With MACE-MPA-0+D3(BJ) (machine-learned potential), we obtain for CaAl2HfO6 in P4/mmm a volume of 10 Å³ per atom. With LDA, we obtain for Pb2SrIrO6 in Fm-3m (at 6 GPa) a volume of 14 Å³ per atom. With PBE, we obtain for KYHf2O6 in P4/mmm a volume of 14 Å³ per atom. Calculations on ZrTaSiGe in Pmmm with optB88-vdW yield a volume of 18 Å³ per atom. With PET-OMAD-S+D3(BJ) (machine-learned potential), we obtain for MgCdZnTe3 in P3m1 a volume of 31 Å³ per atom. With PET-OMAD-S (machine-learned potential), we obtain for Ba2ZrTiO6 in Fm-3m (-1% uniaxial strain along [110]) a volume of 13 Å³ per atom. With SevenNet-l3i5 (machine-learned potential), we obtain for GeSb2Te4 in R-3m a volume of 31 Å³ per atom. Calculations on TiCoAl2 in P3m1 with EAM (force field) (remark: doubtful: it relaxed to a cell whose proportions differ from the given one's by over 8%) yield a volume of 16 Å³ per atom.